Q: What does r2SCAN give for the (116) surface of La2MoO6 in I41/acd (ending in O over 2 O)?
A: The filled surface states above valence top is 0.13 eV and the tensile surface stress averaged over directions is 1.5 N/m.

Task: estimate the r2SCAN result for the F6 Mg1 Pd1 (01-12) surface in R-3 (top layer F, then 2 F).
Answer: filled surface states above valence top 0.26 eV and tensile surface stress averaged over directions 0.4 N/m

Q: What does r2SCAN give for the double perovskite Sr2YbSbO6 (010) surface (top layer O, then O and SrO)?
A: The filled surface states above valence top is 0.36 eV and the tensile surface stress averaged over directions is 0.7 N/m.

Q: What does r²SCAN+U+rVV10 give for the Br3 Ni1 Rb1 (21-30) surface in P6_3/mmc (top layer half a layer of Ni, then 2 Br)?
A: The filled surface states above valence top is 0.52 eV, the empty surface states below conduction bottom is 0.84 eV and the tensile surface stress averaged over directions is 0.0 N/m.

Task: estimate the r2SCAN result for the (201) surface of Ca2GeB2O7 in P-421m (ending in O over O, O and B).
Answer: filled surface states above valence top 0.19 eV, empty surface states below conduction bottom 0.16 eV and tensile surface stress averaged over directions 1.0 N/m

Task: estimate the r2SCAN result for the (11-20) surface of BaZnSiO4 in P63 (ending in half a plane of Ba over O).
Answer: filled surface states above valence top 0.52 eV, empty surface states below conduction bottom 0.16 eV and tensile surface stress averaged over directions 0.8 N/m

Task: estimate the r²SCAN+rVV10 result for the K2 Na3 P3 Si1 (001) surface in Pnma (top layer Na, then P).
Answer: filled surface states above valence top 0.19 eV and tensile surface stress averaged over directions 0.1 N/m

Q: What does r²SCAN+U give for the Ca2 Mn1 O4 (110) surface in I4/mmm (top layer half a layer of O, then Ca2MnO2)?
A: The filled surface states above valence top is 0.35 eV and the tensile surface stress averaged over directions is 0.6 N/m.

Q: What does r2SCAN give for the Mg2 O4 Zr1 (11-1) surface in C2/m (top layer O, then O and Mg)?
A: The filled surface states above valence top is 0.30 eV, the empty surface states below conduction bottom is 0.11 eV and the tensile surface stress averaged over directions is 1.2 N/m.

Task: estimate the r2SCAN result for the (121) surface of Y2ZnS4 in Pnma (ending in S over 2 S).
Answer: filled surface states above valence top 0.21 eV and tensile surface stress averaged over directions 0.4 N/m

Task: estimate the r2SCAN result for the Ba2 Ca1 O6 Se1 (110) surface in Fm-3m (top layer 2 O, then Ba2CaSeO2).
Answer: filled surface states above valence top 0.91 eV and tensile surface stress averaged over directions -0.4 N/m

Q: What does r2SCAN give for the Ge1 Li4 O4 (111) surface in Cmcm (top layer Li, then O and 2 Li)?
A: The filled surface states above valence top is 0.19 eV, the empty surface states below conduction bottom is 0.62 eV and the tensile surface stress averaged over directions is -0.2 N/m.

Q: What does r2SCAN give for the O2 Pr2 Se1 (01-11) surface in P-3m1 (top layer O, then Pr) (remark: 4f levels left out)?
A: The filled surface states above valence top is 0.21 eV and the tensile surface stress averaged over directions is 1.1 N/m.

Q: What does r²SCAN+U+rVV10 give for the (010) surface of C4H6Mn2O6 in P21/c (ending in H2O over O)?
A: The filled surface states above valence top is 0.18 eV and the tensile surface stress averaged over directions is -0.4 N/m.

Q: What does r2SCAN give for the La2 O7 Si2 (110) surface in C2/m (top layer 2 O, then La)?
A: The filled surface states above valence top is 0.35 eV, the empty surface states below conduction bottom is 0.30 eV and the tensile surface stress averaged over directions is 2.0 N/m.

Task: estimate the r2SCAN result for the Ca1 O4 Se1 (110) surface in Cmce (top layer O, then O and CaSe).
Answer: filled surface states above valence top 0.28 eV and tensile surface stress averaged over directions 0.8 N/m

Q: What does r2SCAN give for the Ba2 F8 Ru1 (20-1) surface in C2/m (top layer F, then F and Ba)?
A: The filled surface states above valence top is 0.15 eV and the tensile surface stress averaged over directions is 0.3 N/m.

Q: What does r²SCAN+U give for the orthorhombic YFeO3 (121) surface in Pnma (top layer O, then 2 O, O and O)?
A: The filled surface states above valence top is 0.51 eV and the tensile surface stress averaged over directions is 1.5 N/m.

Q: What does r2SCAN give for the ordered Mg0.5Zn0.5O (110) surface in I-42d (top layer MgZnO2, then MgZnO2)?
A: The filled surface states above valence top is 0.22 eV and the tensile surface stress averaged over directions is -0.7 N/m.

Task: estimate the r2SCAN result for the Ag2 In2 S6 Si1 (010) surface in Cc (top layer S (out of SiS4), then SiS3 (out of SiS4) and Ag).
Answer: filled surface states above valence top 0.12 eV and tensile surface stress averaged over directions 0.0 N/m

Task: estimate the r2SCAN result for the (10-17) surface of Ca2SeS in R-3m (ending in half a plane of Se over Ca).
Answer: filled surface states above valence top 0.26 eV and tensile surface stress averaged over directions 0.3 N/m

Q: What does r²SCAN+rVV10 give for the C6H3Li2N3O7 (101) surface in P2_1 (top layer O, then Li and OH)?
A: The filled surface states above valence top is 0.18 eV and the tensile surface stress averaged over directions is 0.0 N/m.

Q: What does r2SCAN give for the Ca1 F1 Sb1 Zn1 (102) surface in P4/nmm (top layer ZnF, then Sb)?
A: The filled surface states above valence top is 0.37 eV and the tensile surface stress averaged over directions is 0.9 N/m.

Q: What does r2SCAN give for the F2 K3 Na1 O6 P2 (10-10) surface in P-3m1 (top layer half a layer of KNa, then 2 O)?
A: The filled surface states above valence top is 0.12 eV and the tensile surface stress averaged over directions is -0.1 N/m.

Q: What does r²SCAN+U give for the O8 P2 Sr1 V1 (11-1) surface in C2/m (top layer O, then half a layer of Sr and PO)?
A: The filled surface states above valence top is 0.43 eV and the tensile surface stress averaged over directions is -0.6 N/m.

Q: What does r²SCAN+U give for the (011) face of beta-VO(SO4) in Pnma (top layer half a layer of O, then S, half a layer of O and 2 O)?
A: The filled surface states above valence top is 0.25 eV and the tensile surface stress averaged over directions is 0.7 N/m.

Task: estimate the r2SCAN result for the Na2S2O6·2H2O (011) surface in Pnma (top layer H, then O).
Answer: filled surface states above valence top 0.22 eV and tensile surface stress averaged over directions 0.3 N/m

Task: estimate the r2SCAN result for the Ca2 O12 Si4 Zr1 (010) surface in P2_1/m (top layer half a layer of CaO2, then Si2O).
Answer: filled surface states above valence top 1.35 eV, empty surface states below conduction bottom 0.49 eV and tensile surface stress averaged over directions -0.5 N/m

Q: What does r²SCAN+U give for the F6 Fe1 Li1 Mn1 (10-10) surface in P321 (top layer half a layer of F, then half a layer of F and F)?
A: The filled surface states above valence top is 0.18 eV and the tensile surface stress averaged over directions is -0.6 N/m.

Task: estimate the r2SCAN result for the Ag1 Al1 F6 Mg1 (10-12) surface in P-31c (top layer 3 F, then F).
Answer: filled surface states above valence top 0.19 eV and tensile surface stress averaged over directions 0.5 N/m

Q: What does r2SCAN give for the (001) surface of SrMgO2 in Pnma (ending in O over SrMg)?
A: The filled surface states above valence top is 0.53 eV, the empty surface states below conduction bottom is 0.46 eV and the tensile surface stress averaged over directions is -1.6 N/m.

Q: What does r2SCAN give for the Cu1 La1 O2 (10-11) surface in P6_3/mmc (top layer half a layer of La, then O)?
A: The filled surface states above valence top is 0.24 eV, the empty surface states below conduction bottom is 0.47 eV and the tensile surface stress averaged over directions is 0.0 N/m.